Simulation summary

Crystal; Case; Theory; Remark; Maximum zone-center phonon frequency (no LO-TO splitting) [1/cm]
paraelectric barium aluminum oxide; +0.75% uniaxial strain along [1-100]; DFT (r2SCAN); without LO-TO splitting; 972